With harmonic transition-state theory on rev-vdW-DF2, we obtain for the cyclo[CH(SiI)CHCHCHCH](a) → Cp(a) + SiI(a) step on a TaSi$_2$(10$\bar{1}$2) slab with Si termination (remark: this method missed its lab check on barriers; only an estimate, as no saddle converged) a log10 of the forward rate constant in s⁻¹ at 200 °C of 7.1, a log10 of the forward rate constant in s⁻¹ at 300 °C of 8.4, a log10 of the forward rate constant in s⁻¹ at 400 °C of 9.2 and a log10 of the reverse rate constant in s⁻¹ at 300 °C, per site at unit coverages of 6.7.
Calculations on the reaction AlH3(N(CH3)3)* → AlH2(N(CH3)3)* + H* on Al/Sc-terminated Al3Sc(111) precovered with 16.4 Al per nm² (1.16 nm² cell) with harmonic transition-state theory on optB88-vdW//rev-vdW-DF2 (remark: the same calculation in rev-vdW-DF2 missed its lab check on clean surfaces' barriers; the surface itself rearranges; the barrier may be too high, as the path starts above the reactants' lowest state; may be too fast, as any rise to the separated fragments isn't counted) yield a log10 of the forward rate constant in s⁻¹ at 200 °C of 7.1, a log10 of the forward rate constant in s⁻¹ at 300 °C of 8.1 and a log10 of the forward rate constant in s⁻¹ at 400 °C of 8.8.